Computed values

At the r²SCAN level, an In atom (bonded to 5 O; 3.43 Å from the defect) at interstitial H (charge +1; as a hydroxyl; nearest metals Zn at 2.4 Å, Zn at 2.6 Å, In at 2.7 Å, In at 2.9 Å and In at 2.9 Å) in amorphous In-Zn-O with In:Zn = 2:1 (remark: such values missed their lab check, which had only other elements; a learned potential made the glass) shows a quadrupole coupling C_Q of ¹¹⁵In of 160 MHz and a field-gradient asymmetry η of 0.36.